Within PET-OMAD-S+D3(BJ) (machine-learned potential), a neutral S-on-Se antisite defect (site 2 of 4) in Sn4S3Se4Te (space group Pm) (24-atom supercell, referenced to the pure elements) is found to have a formation energy of -0.33 eV.
Within AM05, a (1 0 0)-oriented Ta2WB2 surface (space group P4/mbm) (thickness t = 12.1 Å) is found to have a density of states within about 0.2 eV of the Fermi level of 0.476 states/eV per atom.
Ge substituting for B (site 2 of 2) in strontium tetraborate (SrB4O7) (space group Pmn2_1) (1-in-16 replacement) was studied in r²SCAN-L (remark: doubtful: it includes the strain energy of another functional's geometry), where its substitution energy equals 5.61 eV.
Within r2SCAN meta-GGA, a neutral native Ge interstitial in CdZnGeO4 (space group I2_12_12_1) (28-atom supercell, referenced to the pure elements) is found to have a formation energy of 3.20 eV.
Ti4InN2Se (space group Amm2) was studied in PET-OMAD-S (machine-learned potential), where its volume equals 13.4 Å³ per atom.
Zn substituting for Al in Mg2Al2Se5 (space group P-3m1) (1 in 8) was studied in MS1 (remark: doubtful: the moment doesn't fit the electron count, so bands are partly filled on this k-mesh), where its net spin moment of the cell equals 0.776 μB and its largest spin moment on one atom equals 0.148 μB.
Within HSE06 hybrid DFT, a (10-10)-oriented Hf2Mn3Ga surface (space group P6_3/mmc) (thickness t = 12.7 Å) is found to have a net magnetic moment of 1.57 μB per atom.
A neutral missing Pd atom in Ta2PdSe6 (space group C2/m) (45-atom supercell, referenced to the pure elements) was studied in r²SCAN-L (remark: doubtful: it includes the strain energy of another functional's geometry), where its formation energy equals 1.91 eV.
Experimentally, Ni3Si (Pm-3m) has a band gap of 0 eV (metallic, no gap). Within HSE06 hybrid DFT, trinickel silicide (Ni3Si) (space group I4/mmm) is found to have a computed band gap of 0.00 eV.
a (0 0 1)-oriented SrBiAs surface (space group Cmcm) (thickness t = 4.3 Å) was studied in SG4 (remark: doubtful), where its density of states within about 0.2 eV of the Fermi level equals 0.972 states/eV per atom.
Within DFT (PBEsol), NbSn2 (space group I4/mcm) is found to have a formation energy of -0.17 eV per atom.
Co7Pt (space group Fm-3m) was studied in WC (remark: doubtful: it includes the strain energy of another functional's geometry), where its energy of mixing from Co and Pt in the Fm-3m structure equals -4.904 meV/atom.
a (1 0 0)-oriented Sc2ZrO surface (space group Cmmm) (thickness t = 9.5 Å) was studied in DFT-LDA, where its density of states within about 0.2 eV of the Fermi level equals 1.144 states/eV per atom.
Within HSE06 hybrid DFT, the (100) surface of TaNbC2 (space group P4/nmm) (7.9 Å film) is found to have a work function of 3.86 eV.
Ba substituting for K in KNaRu2O6 (space group C2/c) (1-in-4 replacement) was studied in optPBE-vdW (remark: not the ground state), where its net spin moment of the cell equals 6.928 μB and its largest spin moment on one atom equals 0.601 μB.
Within HSE06 hybrid DFT, YRhAuAg (space group Pmmm) (remark: doubtful) is found to have a density of states within about 0.4 eV of the Fermi level of 0.157 states/eV per atom.